B2GP-PLYP-D3(BJ)//ωB97X-D3(BJ) run on the gas-phase dissociative electron attachment e⁻ + Zr(OMe)3 → Zr(OMe)2⁻ + OCH3 (remark: not checked against measurements) finished: thermodynamic threshold energy at 0 K = 4.62 eV
CCSD(T)//ωB97X-D3(BJ) run on the gas-phase dissociative electron attachment e⁻ + BCl2(NMe2) → BCl(NMe2)⁻ + Cl (remark: not checked against measurements) finished: thermodynamic threshold energy at 0 K = 4.51 eV
B2GP-PLYP-D3(BJ)//ωB97X-D3(BJ) run on gas-phase dissociative electron attachment e⁻ + HNEt2 → CH3CH2NHCH2 + CH3⁻, parent molecule: diethylamine (remark: not checked against measurements) finished: thermodynamic threshold energy at 0 K = 3.40 eV
ωB97M-V//ωB97X-D3(BJ) run on the gas-phase dissociative electron attachment e⁻ + SeMeBr → SeMe + Br⁻ (remark: not checked against measurements) finished: thermodynamic threshold energy at 0 K = -1.15 eV
ωB97M-V//ωB97X-D3(BJ) run on gas-phase ion-pair dissociation e⁻ + InCl₂(NH₃) → InCl(NH₃)⁺ + Cl⁻ + e⁻ (remark: not checked against measurements) finished: thermodynamic threshold energy at 0 K = 6.88 eV
B2GP-PLYP-D3(BJ)//ωB97X-D3(BJ) run on dissociative electron attachment to gas-phase MgBr₂ yielding Br⁻ and MgBr (remark: not checked against measurements) finished: thermodynamic threshold energy at 0 K = 0.80 eV
PBE0-D3(BJ)//ωB97X-D3(BJ) run on the gas-phase ion-pair formation e⁻ + RhMe(CO) → Rh(CO)⁺ + CH3⁻ + e⁻ (remark: not checked against measurements) finished: thermodynamic threshold energy at 0 K = 10.14 eV
PBE0-D3(BJ)//ωB97X-D3(BJ) run on dissociative (e,2e) reaction of gas-phase ScH₂ leading to neutral ScH and the H⁺ ion (remark: not checked against measurements; a ground state's spin is unsure) finished: thermodynamic threshold energy at 0 K = 16.36 eV
PBE0-D3(BJ)//ωB97X-D3(BJ) run on the gas-phase dissociative ionization e⁻ + Te(SiMe3) → Te⁺ + SiMe3 + 2 e⁻ (remark: not checked against measurements) finished: thermodynamic threshold energy at 0 K = 11.92 eV
CCSD(T)//ωB97X-D3(BJ) run on gas-phase ion-pair formation e⁻ + GeMeI2 → GeI2⁻ + CH3⁺ + e⁻ (remark: not checked against measurements) finished: thermodynamic threshold energy at 0 K = 9.33 eV
B2GP-PLYP-D3(BJ)//ωB97X-D3(BJ) run on dissociative electron attachment to gas-phase AlCl₂(NSi₂H₆) yielding Cl⁻ and AlCl(NSi₂H₆) (remark: not checked against measurements) finished: thermodynamic threshold energy at 0 K = 1.48 eV
ωB97M-V//ωB97X-D3(BJ) run on dissociative electron attachment to gas-phase Zn(O₂CH)₂ yielding rearranged Zn(O₂CH)⁻ and O₂CH (remark: not checked against measurements) finished: thermodynamic threshold energy at 0 K = 2.58 eV
r2SCAN-D4//ωB97X-D3(BJ) run on the gas-phase dissociative electron attachment e⁻ + ZnEt(NH2) → Zn(NH2) + C2H5⁻ (remark: not checked against measurements) finished: thermodynamic threshold energy at 0 K = 3.17 eV
PBE0-D3(BJ)//ωB97X-D3(BJ) run on the gas-phase dissociative electron attachment e⁻ + Ti(NEtMe) → Ti⁻ + NEtMe (remark: not checked against measurements; a ground state's spin is unsure) finished: thermodynamic threshold energy at 0 K = 2.69 eV
ωB97M-V//ωB97X-D3(BJ) run on the gas-phase dissociative ionization e⁻ + Si(SiH3)F → Si(SiH3)⁺ + F + 2 e⁻ (remark: not checked against measurements) finished: thermodynamic threshold energy at 0 K = 13.53 eV
r2SCAN-D4//ωB97X-D3(BJ) run on gas-phase dissociative ionization e⁻ + Ta(NtBu)(NMe2)3 → Ta(NtBu)(NMe2)2 + NMe2⁺ + 2 e⁻ (remark: not checked against measurements; a ground state's spin is unsure; the ion is taken intact, though it has a lower isomer) finished: thermodynamic threshold energy at 0 K = 12.36 eV